First-principles data

Zn2Hg3Te5 in I-4m2
functional: r2SCAN
lattice parameter a: 4.504 Å
c lattice constant: 32.11 Å
ρ: 6.989 g/cm^3
average nearest-neighbor distance: 2.735 Å

pyrite PdSe2
functional: PBEsol
lattice parameter a: 6.154 Å
ρ: 7.535 g/cm^3
average nearest-neighbor distance: 2.491 Å
min. Pd–1NN distance: 2.572 Å
longest Pd bond length in the first coordination shell: 2.572 Å
expt.: PdSe2 (distorted pyrite-type orthorhombic, Pbca): density = 6.77 g/cm³

Sr2Mg3O5 in Immm, uniaxial strain ε = +1.6% along [001]
functional: r2SCAN
lattice parameter a: 3.374 Å
lattice constant b: 4.085 Å
c lattice constant: 18.87 Å
ρ: 4.190 g/cm^3
average nearest-neighbor distance: 2.158 Å
min. Sr–1NN distance: 2.646 Å

PdSe in P42/mmc, at 1.5 GPa
functional: PBEsol
lattice parameter a: 3.615 Å
c lattice constant: 6.427 Å
ρ: 7.333 g/cm^3
average nearest-neighbor distance: 2.418 Å
min. Pd–1NN distance: 2.418 Å
longest Pd bond length in the first coordination shell: 2.418 Å
expt.: PdSe (P42/m) at ambient pressure: density = 7.8 g/cm³

TiAlRu2 in C2/m
functional: r2SCAN
lattice parameter a: 6.014 Å
lattice constant b: 6.017 Å
c lattice constant: 3.052 Å
ρ: 8.331 g/cm^3
average nearest-neighbor distance: 2.617 Å
average nearest-neighbor distance around Al (CN = 8): 2.617 Å

Fr2MnI2Cl4 in I4/mmm, +1% equibiaxial strain in (001)
functional: r2SCAN
lattice parameter a: 8.209 Å
c lattice constant: 9.221 Å
ρ: 4.792 g/cm^3
average nearest-neighbor distance: 2.763 Å
min. Mn–1NN distance: 2.266 Å
longest Mn bond length in the first coordination shell: 2.266 Å

CuCdAlS3 in Cm, -1% equibiaxial strain in (001)
functional: HSE06
lattice parameter a: 12.75 Å
lattice constant b: 3.812 Å
c lattice constant: 5.617 Å
ρ: 4.028 g/cm^3
average nearest-neighbor distance: 2.299 Å
min. Cd–1NN distance: 2.499 Å

CsKAgSb in P21/m
functional: HSE06
lattice parameter a: 6.600 Å
lattice constant b: 6.488 Å
c lattice constant: 7.537 Å
ρ: 4.303 g/cm^3
average nearest-neighbor distance: 3.220 Å
∠(a, c) of the conventional cell: 106.2 °

KMgCuSe2 in P2/c
functional: r2SCAN
lattice parameter a: 7.436 Å
lattice constant b: 5.600 Å
c lattice constant: 6.640 Å
ρ: 3.585 g/cm^3
average nearest-neighbor distance: 2.552 Å
∠(a, c) of the conventional cell: 107.3 °

Sr2PtSe in R-3m
functional: r2SCAN
lattice parameter a: 4.379 Å
⟨dNN⟩ (Sr site, 6-fold coordination): 3.106 Å

Zr2NiP in Amm2
functional: r2SCAN
lattice parameter a: 3.667 Å
lattice constant b: 3.673 Å
c lattice constant: 9.914 Å
ρ: 6.768 g/cm^3
average nearest-neighbor distance: 2.502 Å

Sc3GaAlN5 in R3m, uniaxial strain ε = +1.5% along [0001]
functional: r2SCAN
lattice parameter a: 3.299 Å
c lattice constant: 41.71 Å
ρ: 3.822 g/cm^3
average nearest-neighbor distance: 2.009 Å
min. N–1NN distance: 1.900 Å
longest N bond length in the first coordination shell: 2.140 Å

WRh in Pmma, +1.2% equibiaxial strain in (010)
functional: r2SCAN
lattice parameter a: 4.478 Å
lattice constant b: 2.724 Å
c lattice constant: 4.878 Å
ρ: 16.00 g/cm^3
average nearest-neighbor distance: 2.724 Å
min. Rh–1NN distance: 2.724 Å

Ca2BeN2 in I4/mmm
functional: r2SCAN
lattice parameter a: 3.553 Å
c lattice constant: 11.52 Å
ρ: 2.678 g/cm^3
average nearest-neighbor distance: 1.892 Å

B2NP in P-4m2
functional: HSE06
lattice parameter a: 2.885 Å
c lattice constant: 4.126 Å
ρ: 3.222 g/cm^3
average nearest-neighbor distance: 1.727 Å
min. P–1NN distance: 1.883 Å
longest P bond length in the first coordination shell: 1.883 Å

YAlSi in P-6m2
functional: r2SCAN
lattice parameter a: 4.165 Å
c lattice constant: 4.010 Å
ρ: 3.968 g/cm^3
average nearest-neighbor distance: 2.647 Å

Pd3In in R-3m
functional: r2SCAN
lattice parameter a: 5.655 Å
c lattice constant: 6.928 Å
ρ: 11.27 g/cm^3
average nearest-neighbor distance: 2.828 Å
average nearest-neighbor distance around In (CN = 12): 2.828 Å

HgAl2 in Fm-3m
functional: r2SCAN
lattice parameter a: 6.249 Å
ρ: 6.929 g/cm^3
average nearest-neighbor distance: 2.706 Å
average nearest-neighbor distance around Hg (CN = 8): 2.706 Å

γ-TiAl
functional: r2SCAN
lattice parameter a: 2.812 Å
c lattice constant: 4.061 Å
ρ: 3.871 g/cm^3
average nearest-neighbor distance: 2.812 Å
minimum distance from Al to any other atom: 2.812 Å
expt.: TiAl (tetragonal P4/mmm): a = 2.831, c = 4.067 Å (phase in multiphase Ta-doped Ti-Al alloy, XRD Rietveld refinement); TiAl (γ, P4/mmm): density = 3.7 g/cm³

LaIr in P63/mmc
functional: PBEsol
lattice parameter a: 4.435 Å
c lattice constant: 5.698 Å
ρ: 11.33 g/cm^3
average nearest-neighbor distance: 2.890 Å

Ti3Nb2Pd in P4/mmm
functional: PBEsol
lattice parameter a: 3.177 Å
c lattice constant: 9.644 Å
ρ: 7.434 g/cm^3
average nearest-neighbor distance: 2.756 Å
average nearest-neighbor distance around Pd (CN = 8): 2.741 Å

VPtGe in P21/m, +3% biaxial strain in the (100) plane
functional: r2SCAN
lattice parameter a: 3.874 Å
lattice constant b: 3.523 Å
c lattice constant: 6.639 Å
ρ: 11.88 g/cm^3
average nearest-neighbor distance: 2.588 Å
min. V–1NN distance: 2.611 Å

CdHg4Se3Te2 in Imm2, -0.8% equibiaxial strain in (001)
functional: r2SCAN
lattice parameter a: 4.467 Å
lattice constant b: 4.467 Å
c lattice constant: 31.73 Å
ρ: 7.381 g/cm^3
average nearest-neighbor distance: 2.714 Å
min. Cd–1NN distance: 2.675 Å

HfTa2Pt2S10 in C2/m, +0.75% equibiaxial strain in (100)
functional: r²SCAN+D3(BJ)
lattice parameter a: 12.99 Å
lattice constant b: 3.505 Å
c lattice constant: 13.36 Å
ρ: 6.838 g/cm^3
average nearest-neighbor distance: 2.415 Å
min. Pt–1NN distance: 2.377 Å